Formula	Space group	Method	Result
MgHfGa	P63/mmc, hexagonal	r2SCAN	reflectance at a wavelength of 450 nm 57 %; reflectance at a wavelength of 550 nm 51 %; reflectance at a wavelength of 633 nm 50 %; reflectance at a wavelength of 650 nm 50 %
V2AuSn	I4/mmm, tetragonal	r2SCAN	C11 157 GPa; C12 123 GPa; C13 90.2 GPa; C33 218 GPa; C44 93.9 GPa; C66 80.2 GPa